Computed values

With PBEsol, we obtain for a (0001) film of Ti3Pb (about 10 Å thick, with Al for the outermost Pb) a DOS within ~0.2 eV of E_F of 1.345 states/eV per atom, a spin polarization near E_F of 15.07 % and a maximum site-projected spin moment of 0.466 μ_B.